Crystal, Space group, Case, Theory, Result
AlCo3Sc2, R-3m, "neutral interstitial B atom (B(i)), 24-atom cell", PBEsol+DMFT, largest screened d-shell local moment in the paramagnetic phase 0.222 μ_B; largest unscreened (instantaneous) d-shell local moment 1.418 μ_B
Cd4FeOSe4, I-4, -, PBEsol+DMFT, largest screened d-shell local moment in the paramagnetic phase 3.435 μ_B; largest unscreened (instantaneous) d-shell local moment 3.493 μ_B
delta-Al3Ni2, P-3m1, "Fe replacing Al (Fe(Al)) (11-fold site), 1 in 18", PBEsol+DMFT, largest screened d-shell local moment in the paramagnetic phase 2.679 μ_B; largest unscreened (instantaneous) d-shell local moment 2.883 μ_B
CrRh2Sn, P4/mmm, "Co replacing Cr (Co(Cr)), 1 in 8", PBEsol+DMFT, largest screened d-shell local moment in the paramagnetic phase 3.896 μ_B; largest unscreened (instantaneous) d-shell local moment 4.058 μ_B
AlRu2Sc3, P4/mmm, -, PBEsol+DMFT, largest screened d-shell local moment in the paramagnetic phase 0.021 μ_B; largest unscreened (instantaneous) d-shell local moment 1.434 μ_B; quasiparticle mass renormalisation 1.042
ordered ZrW0.5Mo1.5, R-3m, -, PBEsol+DMFT, largest screened d-shell local moment in the paramagnetic phase 0.000 μ_B; largest unscreened (instantaneous) d-shell local moment 1.768 μ_B; quasiparticle mass renormalisation 1.051
Mn2SbTi, Fm-3m, "Pb replacing Sb (Pb(Sb)), 1 in 8", PBEsol+DMFT, largest screened d-shell local moment in the paramagnetic phase 0.646 μ_B; largest unscreened (instantaneous) d-shell local moment 2.014 μ_B
Co2La (11-20), P6/mmm, 7.8 Å film, PBEsol+DMFT, largest screened d-shell local moment in the paramagnetic phase 0.921 μ_B; largest unscreened (instantaneous) d-shell local moment 1.609 μ_B; quasiparticle mass renormalisation 2.468